First-principles data

| Crystal | Space group | Functional | Remark | ΔH_mix relative to CdInGaSe2Te2 (C2) and ZnInGaSe2Te2 (C2) [meV per atom] |
|---|---|---|---|---|
| monoclinic ZnCdIn2Ga2Se4Te4 | C2, monoclinic | MS0 | doubtful: it includes the strain energy of another functional's geometry | 3.670 |